Computed values

ytterbium monophosphide (space group Fm-3m, no. 225), neutral P_i, supercell of 32 atoms, under ytterbium-rich conditions
functional: HSE06 hybrid DFT
remark: doubtful: it includes the strain energy of another functional's geometry
E_form: -0.29 eV

Pt3TiS3Se5 (space group Cm, no. 8), neutral V_Se (site 5 of 5), pure-element reservoirs, 24-atom supercell
functional: HSE06+D3(BJ)
remark: doubtful: it includes the strain energy of another functional's geometry
E_form: 2.39 eV